Calculated properties

PET-OMat-S (machine-learned potential) run on Sn3TeSeS2 in P-1 finished: transverse speed of sound in a polycrystal = 1.429 km/s, elastic Debye temperature = 153.7 K
AM05 run on cubic perovskite BaMoO3 finished: density of states within about 0.4 eV of the Fermi level = 0.382 states/eV per atom